formula	system	method	remark	result
hydroxylated monoclinic HfO2(-111), with 2.3 terminal OH, 2.3 bridging OH and 2.3 H2O per nm²	surface O atom (bonded to 2 H and Hf; donating an H bond to O; 0.3 Å below the adsorbate-free surface's top heavy atom) beside reacted HBr (split into Br (on Hf) and H (on O)), coverage 0.76 per nm²	r2SCAN+rVV10	other products may be lower	shortest bond length O-H 0.97 Å; longest bond length O-H 1.00 Å; bond length O-Hf 2.29 Å; hydrogen-bond length from H to its acceptor (donated to O) 1.70 Å
gallium zinc oxide (amorphous, 1 Ga per 1 Zn)	Ga atom (bonded to 4 O at 1.86 to 1.89 Å), defect-free, quenched sample 5	HSE06 on r2SCAN geometries	such values missed their lab check; a learned potential made the glass; the sign means little, as η is near 1	quadrupole coupling C_Q of ⁷¹Ga 12.9 MHz
(111) face of bare platinum	ordered monolayer of the carboxylic acid C12H22O2 (R-COOH → RCOO* + ½ H2, R = undec-10-enyl), 3.75 molecules per nm², 1 per cell	r2SCAN+rVV10 on rev-vdW-DF2 geometries	this kind of calculation missed its lab check; such changes were mostly too negative	change in work function on coating -1.66 eV
SiO$_2$ on biaxially strained Si$_{0.75}$Ge$_{0.25}$(110) (in-plane lattice constant of Si)	Si dangling bond (backed by three Si, a centre of the Pb family) with added O near the interface, 0.8 Å into the Si0.75Ge0.25 from interface 2	HSE06	one site in one model; the site was built around H, so may be tight; a lower structure may be missing; the passivant also bonds to other atoms; the defect moves or rebonds away from this site; not checked against measurements	binding energy (positive if bound) relative to a free O atom (charge +1 before and after) 6.09 eV; binding energy (positive if bound) relative to a free O atom (charge 0 before and after) 5.73 eV; binding energy (positive if bound) relative to a free O atom (Fermi level at the VBM of Si0.75Ge0.25) 6.05 eV; binding energy (positive if bound) relative to a free O atom (Fermi level at mid-gap of Si0.75Ge0.25) 5.73 eV; binding energy (positive if bound) relative to a free O atom (Fermi level at the CBM of Si0.75Ge0.25) 5.69 eV